First-principles data

crystal	case	theory	remark	result
gas-phase dissociation InMe(iPr) → In(iPr) + CH3	-	ωB97M-V//ωB97X-D3(BJ)	not checked against measurements	BDE at 0 K 1.18 eV
WC-type ZrTe	geometry optimized at the r²SCAN level	r2SCAN with spin–orbit coupling	its Fermi surface is small, so slight doping could change this greatly	areal ballistic conductance for transport normal to the (0001) plane 0.0460 ×10¹⁵ S/m²; areal ballistic conductance for transport normal to the (10-10) plane 0.0364 ×10¹⁵ S/m²; areal ballistic conductance for transport normal to the (11-20) plane 0.0367 ×10¹⁵ S/m²; areal ballistic conductance for transport normal to the (10-11) plane 0.0449 ×10¹⁵ S/m²
supported Cu_4 cluster on bare RuAl(110)	lowest-energy isomer identified, without surface reaction	RPBE	the same calculation in r2SCAN+rVV10 missed its lab check	island binding energy per atom with respect to well-separated adatoms (> 0 if bound) 0.20 eV; energy required to detach a single atom from the cluster onto the bare surface as an isolated adatom 0.37 eV; energy per metal atom referenced to the bulk phase of the metal 0.16 eV; cohesive energy per atom of the adsorbed cluster, including its bonding to the surface, vs. free atoms (positive = bound) 2.88 eV; ΔE of fission into supported clusters of size 2 and 2 0.33 eV
amorphous InGaZnO4 of low density (4.75 g/cm³)	O atom (bonded to 2 In and 1 Ga; 2.95 Å from the defect) at interstitial H (charge -1; as a hydroxyl; nearest metals Ga at 2.4 Å, Zn at 2.7 Å, In at 2.7 Å, In at 2.9 Å and Ga at 2.9 Å)	r2SCAN	such values missed their lab check; a learned potential made the glass; it may ionize in a larger cell; metals trap two of the electrons, and in HSE06 such forms are almost never as stable as charge +1; the sign means little, as η is near 1	¹⁷O quadrupole coupling C_Q (eQV_zz/h) -4.30 MHz; EFG asymmetry parameter η 0.99